DFT results

Compound; System; Functional; Remark; Result
the gas-phase abstraction TiBr4 + H → TiBr3 + HBr; -; ωB97M-V//ωB97X-D3(BJ); this method missed its lab check on transition metals' reaction enthalpies; "reaction enthalpy ΔH_r (298 K) -89.2 kJ mol⁻¹; Gibbs free energy of reaction at 100 °C and 1 bar -111.5 kJ mol⁻¹; Gibbs free energy of reaction at 200 °C and 1 bar -117.5 kJ mol⁻¹; Gibbs free energy of reaction at 300 °C and 1 bar -123.1 kJ mol⁻¹; Gibbs free energy of reaction at 400 °C and 1 bar -128.6 kJ mol⁻¹"
gas-phase reaction AlH2(iBu) → AlH + isobutane; -; ωB97M-V//PBE0-D3(BJ); not checked against measurements; "ΔrH(298 K) 102.1 kJ mol⁻¹; ΔG (298 K, 1 bar) 65 kJ mol⁻¹; ΔG (500 K, 1 bar) 39 kJ mol⁻¹; ΔG (700 K, 1 bar) 14 kJ mol⁻¹"
the gas-phase oxygen transfer MoI4 + N2O → MoOI4 + N2; -; CCSD(T)//ωB97X-D3(BJ); the same calculation in ωB97M-V missed its lab check on transition metals' reaction enthalpies; reaction enthalpy ΔH_r (298 K) -277.9 kJ mol⁻¹
gas-phase reaction Sn(OiPr)4 → Sn(OH)(OiPr)3 + propene; -; ωB97M(2)//PBE0-D3(BJ); not checked against measurements; ΔrH(298 K) 66.1 kJ mol⁻¹
the gas-phase reaction GeMe3(NMe2) → GeHMe3 + MeN=CH2; -; CCSD(T)//PBE0-D3(BJ); not checked against measurements; ΔrH(298 K) 103.4 kJ mol⁻¹
the gas-phase reaction TiEt4 + HF → TiEt3F + C2H6; -; CCSD(T)//PBE0-D3(BJ); not checked against measurements; ΔrH(298 K) -230.6 kJ mol⁻¹
ligand redistribution NbF5(g) + Al(C2H5)3(g) → Nb(C2H5)F4(g) + Al(C2H5)2F(g); -; CCSD(T)//ωB97X-D3(BJ); not checked against measurements; reaction enthalpy ΔH_r (298 K) -62.0 kJ mol⁻¹
ligand redistribution HfCl4(g) + BH3(g) → HfHCl3(g) + BH2Cl(g); -; PBE0-D3(BJ)//ωB97X-D3(BJ); not checked against measurements; reaction enthalpy ΔH_r (298 K) 96.7 kJ mol⁻¹
the gas-phase reaction HiPr-amd → CH3CH(CH3)NHC(CH3)N + CH3CHCH3; HiPr-amd: N,N'-diisopropylacetamidine; ωB97M(2)//PBE0-D3(BJ); not checked against measurements; heat of reaction, ΔH, at 298 K 331.1 kJ mol⁻¹
gas-phase reaction Co(Me-amd)2 → Co(Me-amd)(CH3) + CH3NCNCH3; Me-amd: N,N'-dimethylacetamidinate; ωB97M(2)//PBE0-D3(BJ); "not checked against measurements; a ground state's spin is unsure"; heat of reaction, ΔH, at 298 K 238.8 kJ mol⁻¹
gas-phase reaction Ir(iPr-amd)(chd) + NH3 → Ir(NH2)(chd) + HiPr-amd; chd: 1,3-cyclohexadiene, iPr-amd: N,N'-diisopropylacetamidinato; ωB97M-V//PBE0-D3(BJ); not checked against measurements; "ΔrH(298 K) 102.1 kJ mol⁻¹; ΔG (298 K, 1 bar) 88 kJ mol⁻¹; ΔG (500 K, 1 bar) 76 kJ mol⁻¹; ΔG (700 K, 1 bar) 63 kJ mol⁻¹"
gas-phase reaction ZrCp(OiPr)3 → ZrCp(OH)(OiPr)2 + propene; -; r2SCAN-D4//PBE0-D3(BJ); not checked against measurements; ΔrH(298 K) 74.6 kJ mol⁻¹
gas-phase reaction MoCp2H2 + H2 → MoCpH3 + CpH; -; CCSD(T)//PBE0-D3(BJ); "not checked against measurements; a ground state's spin is unsure"; ΔrH(298 K) 349.6 kJ mol⁻¹
gas-phase reaction CH3NC(CH3)NCH2 → CH3CNCH3 + CH2N; -; ωB97M(2)//PBE0-D3(BJ); not checked against measurements; heat of reaction, ΔH, at 298 K 315.8 kJ mol⁻¹
protolytic elimination of H2 from SiH2I2 + HCl to form SiHClI2 in the gas phase; -; PW6B95-D3(BJ)//ωB97X-D3(BJ); -; reaction enthalpy ΔH_r (298 K) -78.6 kJ mol⁻¹
reaction NbF5(g) + SiH3N(CH3)2(g) → Nb(N(CH3)2)F4(g) + SiH3F(g) (ligand exchange); -; ωB97M-V//ωB97X-D3(BJ); not checked against measurements; "reaction enthalpy ΔH_r (298 K) -35.1 kJ mol⁻¹; Gibbs free energy of reaction at 100 °C and 1 bar -35.2 kJ mol⁻¹; Gibbs free energy of reaction at 200 °C and 1 bar -34.7 kJ mol⁻¹; Gibbs free energy of reaction at 300 °C and 1 bar -34.1 kJ mol⁻¹; Gibbs free energy of reaction at 400 °C and 1 bar -33.5 kJ mol⁻¹"
H + VOCl3 → HCl + VOCl2 (abstraction, gas phase); -; PBE0-D3(BJ)//ωB97X-D3(BJ); the same calculation in ωB97M-V missed its lab check on transition metals' reaction enthalpies; reaction enthalpy ΔH_r (298 K) -114.5 kJ mol⁻¹
the gas-phase reaction Sb(OiPr)3 → Sb(OH)(OiPr)2 + propene; -; ωB97M-V//PBE0-D3(BJ); not checked against measurements; "ΔrH(298 K) 59.4 kJ mol⁻¹; ΔG (298 K, 1 bar) 4 kJ mol⁻¹; ΔG (500 K, 1 bar) -37 kJ mol⁻¹; ΔG (700 K, 1 bar) -77 kJ mol⁻¹"
gas-phase reaction Al(C2H5)2F → Al(C2H5)2 + F; -; optB88-vdW//PBE0-D3(BJ); not checked against measurements; heat of reaction, ΔH, at 298 K 669.6 kJ mol⁻¹
gas-phase reaction Si2H6 + HF → SiH3F + SiH4; -; PBE0-D3(BJ); not checked against measurements; "ΔrH(298 K) -104.7 kJ mol⁻¹; reaction entropy at a temperature of 298 K and a pressure of 1 bar -4 J/(mol K)"
the gas-phase reaction AlFI2 → AlF + I2; -; ωB97M-V//PBE0-D3(BJ); not checked against measurements; heat of reaction, ΔH, at 298 K 314.5 kJ mol⁻¹
gas-phase reaction Mg(NHtBu)2 → Mg(NH2)(NHtBu) + Me2C=CH2; -; r2SCAN-D4//PBE0-D3(BJ); not checked against measurements; ΔrH(298 K) 62.8 kJ mol⁻¹
ligand redistribution TiCl4(g) + SiH2Cl2(g) → TiHCl3(g) + SiHCl3(g); -; ωB97M-V//ωB97X-D3(BJ); not checked against measurements; "reaction enthalpy ΔH_r (298 K) 65.4 kJ mol⁻¹; Gibbs free energy of reaction at 100 °C and 1 bar 60.9 kJ mol⁻¹; Gibbs free energy of reaction at 200 °C and 1 bar 59.6 kJ mol⁻¹; Gibbs free energy of reaction at 300 °C and 1 bar 58.2 kJ mol⁻¹; Gibbs free energy of reaction at 400 °C and 1 bar 56.7 kJ mol⁻¹"
gas-phase reaction IrCp(chd) + NH3 → Ir(NH2)(chd) + CpH; chd: 1,3-cyclohexadiene; CCSD(T)//PBE0-D3(BJ); not checked against measurements; ΔrH(298 K) 190.3 kJ mol⁻¹
gas-phase reaction BMe2(O2CH) → BHMe2 + CO2; -; CCSD(T)//PBE0-D3(BJ); not checked against measurements; ΔrH(298 K) 79.3 kJ mol⁻¹
gas-phase reaction Mg(Me-amd)2 + H2O → Mg(OH)(Me-amd) + HMe-amd; Me-amd: N,N'-dimethylacetamidinato; ωB97M(2)//PBE0-D3(BJ); not checked against measurements; ΔrH(298 K) 50.2 kJ mol⁻¹
gas-phase reaction WF6 + H2O → WF5(OH) + HF; -; ωB97M-V//PBE0-D3(BJ); not checked against measurements; "ΔrH(298 K) 18.3 kJ mol⁻¹; ΔG (298 K, 1 bar) 12 kJ mol⁻¹; ΔG (500 K, 1 bar) 7 kJ mol⁻¹; ΔG (700 K, 1 bar) 2 kJ mol⁻¹"
gas-phase reaction Al(MeCp)Cl2 → AlCl2 + MeCp; -; ωB97M(2)//PBE0-D3(BJ); not checked against measurements; heat of reaction, ΔH, at 298 K 338.7 kJ mol⁻¹
the gas-phase reaction MoOBr → MoBr + O; -; ωB97M-V//PBE0-D3(BJ); not checked against measurements; heat of reaction, ΔH, at 298 K 583.1 kJ mol⁻¹
gas-phase reaction HfCl3(NiPr2) → HfHCl3 + iPrN=CMe2; -; PBE0-D3(BJ); not checked against measurements; "ΔrH(298 K) 218.5 kJ mol⁻¹; reaction entropy at a temperature of 298 K and a pressure of 1 bar 197 J/(mol K)"
the gas-phase reaction SiH3(OEt) → SiH3(OH) + C2H4; -; r2SCAN-D4//PBE0-D3(BJ); not checked against measurements; ΔrH(298 K) 64.0 kJ mol⁻¹
the gas-phase reaction TeF2 + NH3 → TeF(NH2) + HF; -; r2SCAN-D4//PBE0-D3(BJ); not checked against measurements; ΔrH(298 K) -6.3 kJ mol⁻¹